First-principles data

Crystal & Case & Functional & Change in the cell's outward dipole (after the step, with any gaseous product gone, from the surface before the step) [e Å] \\
\hline
Ge(111), with one H on each top Ge atom & etch step (*Ge)SiH2(OH) → *GeH + SiH(OH)(g) (SiH(OH) leaving), 1.25 nm² cell & r2SCAN+rVV10 & 0.10 \\